[LAK + Landauer transport] O atom occupying an interstitial site at the asymmetric Σ23 (5 1̄4 3)/(5̄ 1̄3 6) interface between bcc Mo grains misoriented by 40.5°, stability rank 2 (of 86 sites, from the most stable down) by ML interatomic potential, 0.66 solute atoms per nm² of area (remark: the same calculation in r2SCAN missed its lab check on pure metals' clean boundaries): impurity-induced excess boundary resistance (resistance × area) = 0.058 fΩ m², RA product = 1.03 fΩ m², average reflection probability R for electrons incident from the (5 1̄4 3) grain = 55.2 %, average reflection probability R for electrons incident from the (5̄ 1̄3 6) grain = 54.4 %, Landauer conductance per unit area = 0.5301 ×10¹⁵ S/m²
[LAK + Landauer transport] Mo solute at the (112̄2)[11̄00] STGB in hcp Ru, replacing Ru, 4.23 solute atoms per nm² (remark: the same calculation in r2SCAN missed its lab check on pure metals' clean boundaries; may not be converged): impurity-induced excess boundary resistance (resistance × area) = 0.123 fΩ m², RA product = 0.517 fΩ m², mean probability of electron backscattering at the interface = 46.6 %, Landauer conductance per unit area = 0.9007 ×10¹⁵ S/m²
[r2SCAN + Landauer transport] Al at the Σ5 (310)[001] symmetric tilt grain boundary in fcc Cu, substituting for Cu, 1.24 solute atoms per nm² (remark: this method missed its lab check on pure metals' clean boundaries; may not be converged): impurity-induced excess boundary resistance (resistance × area) = -0.017 fΩ m², RA product = 0.136 fΩ m², mean probability of electron backscattering at the interface = 13.5 %, Landauer conductance per unit area = 0.9914 ×10¹⁵ S/m²
[r2SCAN + Landauer transport] S substituting for Al at the Σ5 (210)[001] symmetric tilt grain boundary in CsCl-type NiAl, 5.45 solute atoms per nm² (remark: this method missed its lab check on pure metals' clean boundaries; may not be converged): impurity-induced excess boundary resistance (resistance × area) = 0.169 fΩ m², RA product = 0.986 fΩ m², mean probability of electron backscattering at the interface = 50.1 %, Landauer conductance per unit area = 0.5080 ×10¹⁵ S/m²
[LAK + Landauer transport] Si-site Ru in the (112)[11̄0] symmetric tilt GB of MoSi₂ (C11b), with 1.22 solute atoms per square nanometre (remark: the same calculation in r2SCAN missed its lab check on pure metals' clean boundaries; may not be converged; sensitive to the cell, as the crystal has few channels): impurity-induced excess boundary resistance (resistance × area) = 31.7 fΩ m², RA product = 48.0 fΩ m², mean probability of electron backscattering at the interface = 84.8 %, Landauer conductance per unit area = 0.01766 ×10¹⁵ S/m²
[r2SCAN + Landauer transport] N at the asymmetric 82° grain boundary (-1 3 -2)/(-1 0 1) in C54 TiSi2, lowest arrangement found, 4.97 solute atoms per nm², with a the shortest axis and c the longest (remark: this method missed its lab check on pure metals' clean boundaries; the solute changed the boundary's structure; a lower structure may exist): impurity-induced excess boundary resistance (resistance × area) = 0.29 fΩ m², RA product = 2.30 fΩ m², average reflection probability R for electrons incident from the (1̄ 3 2̄) grain = 58.9 %, average reflection probability R for electrons incident from the (1̄ 0 1) grain = 59.9 %, Landauer conductance per unit area = 0.2587 ×10¹⁵ S/m²
[LAK + Landauer transport] interstitial O at the Σ9 (221)[1-10] symmetric tilt grain boundary in fluorite CoSi2, 0.79 solute atoms per nm² (remark: the same calculation in r2SCAN missed its lab check on pure metals' clean boundaries; may not be converged): impurity-induced excess boundary resistance (resistance × area) = -0.1 fΩ m², RA product = 1.95 fΩ m², mean probability of electron backscattering at the interface = 61.2 %, Landauer conductance per unit area = 0.3130 ×10¹⁵ S/m²
[r2SCAN + Landauer transport] Zn substituting for Al at the Σ5 (310)[001] symmetric tilt grain boundary in CsCl-type RuAl, 1.18 solute atoms per nm² (remark: this method missed its lab check on pure metals' clean boundaries; may not be converged): impurity-induced excess boundary resistance (resistance × area) = 0.050 fΩ m², RA product = 2.44 fΩ m², mean probability of electron backscattering at the interface = 76.1 %, Landauer conductance per unit area = 0.3119 ×10¹⁵ S/m²
[LAK + Landauer transport] titanium at the Σ5 [001](210) symmetrical tilt grain boundary in fcc rhodium, replacing Rh, 1.24 solute atoms per nm² (remark: the same calculation in r2SCAN missed its lab check on pure metals' clean boundaries; may not be converged): impurity-induced excess boundary resistance (resistance × area) = 0.059 fΩ m², RA product = 0.361 fΩ m², mean probability of electron backscattering at the interface = 46.2 %, Landauer conductance per unit area = 1.278 ×10¹⁵ S/m²
[r2SCAN + Landauer transport] Co at the Σ11 STGB (boundary plane (113), tilt axis [11̄0]) in fcc Ir, replacing Ir, 8.16 solute atoms per nm² (remark: this method missed its lab check on pure metals' clean boundaries; what a magnetic solute adds depends strongly on the functional; may not be converged): impurity-induced excess boundary resistance (resistance × area) = 0.213 fΩ m², RA product = 0.497 fΩ m², mean probability of electron backscattering at the interface = 50.3 %, Landauer conductance per unit area = 1.012 ×10¹⁵ S/m²
[r2SCAN + Landauer transport] Al substituting for Si at the (110) twin boundary in MnP-type NiSi, 1.47 solute atoms per nm² (remark: this method missed its lab check on pure metals' clean boundaries; may not be converged): impurity-induced excess boundary resistance (resistance × area) = 0.010 fΩ m², RA product = 1.18 fΩ m², mean probability of electron backscattering at the interface = 41.7 %, Landauer conductance per unit area = 0.3528 ×10¹⁵ S/m²
[LAK + Landauer transport] (101)[010] symmetric tilt boundary of a θ-CuAl₂ bicrystal with hydrogen in interstitial boundary sites, with 1.08 solute atoms per square nanometre (remark: the same calculation in r2SCAN missed its lab check on pure metals' clean boundaries; a lower structure of the clean boundary exists): impurity-induced excess boundary resistance (resistance × area) = 0.060 fΩ m², RA product = 0.738 fΩ m², mean probability of electron backscattering at the interface = 41.4 %, Landauer conductance per unit area = 0.5611 ×10¹⁵ S/m²
[PBEsol with spin–orbit coupling + Landauer transport] IrAl (CsCl prototype) with Al-for-Ir substitution at the asymmetric (3 4̄ 0)/(2 1̄1 10) CSL boundary (Σ75, 52.2°), 5.95 antisites per square nanometer, most stable of the structures examined (remark: the same calculation in r2SCAN missed its lab check on pure metals' clean boundaries; includes any change in the boundary's own structure; a lower structure may exist; may not be converged): impurity-induced excess boundary resistance (resistance × area) = 3.64 fΩ m²
[LAK + Landauer transport] interstitial C at the asymmetric 52.2° grain boundary (3 -4 0)/(2 -11 10) (Σ75) in bcc W, site ranked 1 of 135 from the most stable by a learned potential, 0.66 solute atoms per nm² (remark: the same calculation in r2SCAN missed its lab check on pure metals' clean boundaries): impurity-induced excess boundary resistance (resistance × area) = -0.044 fΩ m², RA product = 1.96 fΩ m², average reflection probability R for electrons incident from the (3 4̄ 0) grain = 58.3 %, average reflection probability R for electrons incident from the (2 1̄1 10) grain = 58.0 %, Landauer conductance per unit area = 0.2965 ×10¹⁵ S/m²